DFT-LDA run on AuGa intermetallic, thin (001)-oriented layer, ~9 Å thick, outermost Ga replaced by In finished: computed band-gap energy = 0.00 eV
PBE+D3(BJ) run on NbWSSe3 (P3m1), V substituting for W, 1 in 4 (remark: doubtful) finished: DOS within ~0.4 eV of EF = 0.531 states/eV per atom
WC run on K4Na4AsPCl2 (Pm) finished: volume = 28.7 Å³ per atom
r2SCAN meta-GGA run on magnesium copper zirconium carbide MgCu2ZrC2 (P4/mmm) finished: DOS within ~0.4 eV of EF = 0.455 states/eV per atom
r2SCAN meta-GGA run on tungsten ruthenium silicide WRuSi (P31m) (remark: doubtful: the average over energy may be far from the value at the Fermi level itself, and can even change the other way) finished: DOS within ~0.4 eV of EF = 0.798 states/eV per atom
GGA-PBEsol run on TiSiC2 (P3m1), (11-20) surface, 4.9 Å slab finished: CBM depth below vacuum = 3.87 eV
DFT-LDA run on GeBrI (P3m1), neutral I-on-Ge antisite, 27-atom cell, from the pure elements (remark: doubtful: it includes the strain energy of another functional's geometry) finished: ΔEf = 1.57 eV
GGA-PBEsol run on rutile titanium dioxide, (001) surface, 4.4 Å slab finished: CBM depth below vacuum = 4.00 eV; vs lab value: TiO2 (rutile, P42/mnm): electron affinity = 4 eV
GGA-PBEsol run on Ti2PtNiSi2 (Pmn21), Ag substituting for Pt, 1 in 4 finished: DOS within ~0.4 eV of EF = 0.531 states/eV per atom
GGA-PBE run on face-centered cubic palladium (remark: doubtful) finished: DOS within ~0.4 eV of EF = 1.647 states/eV per atom
vdW-DF run on NbWS4 (P-6m2), Ta substituting for Nb, 1 in 4 (remark: doubtful: it includes the strain energy of another functional's geometry) finished: substitution energy = 0.00 eV
GGA-PBEsol run on titanium tungsten oxide TiWO5 (Pmn2_1), (100) surface, 5.7 Å slab finished: computed band-gap energy = 1.66 eV